{"formula": "BaZn2P2 (barium zinc phosphide)", "sg": "I4/mmm", "xc": "DFT-r2SCAN", "rms thermal displacement of Ba atoms parallel to c at 298 K [Å]": 0.141, "rms displacement of Ba perpendicular to c at 298 K [Å]": 0.115, "rms thermal displacement of Zn atoms parallel to c at 298 K [Å]": 0.116, "rms displacement of Zn perpendicular to c at 298 K [Å]": 0.098, "rms thermal displacement of P atoms parallel to c at 298 K [Å]": 0.097, "rms displacement of P perpendicular to c at 298 K [Å]": 0.092}